Simulation summary

Calculations on a Ge_As center (site 1 of 2) in As2Ga3In3P4 in P1 (1 out of 6) with GGA-PBEsol yield a ΔE_sub of 1.21 eV.